DFT results

Crystal; Space group; Functional; Elastic stiffness coefficient c44 [GPa]; Poisson's ratio (Voigt–Reuss–Hill average); Longitudinal wave speed cL in a polycrystal [km s⁻¹]; Polycrystalline transverse sound velocity [km s⁻¹]; Elastic-constant Debye temperature TD [K]
YCuTe2; P-3m1; DFT-PBEsol; 30.83; 0.316; 3.792; 1.968; 225.4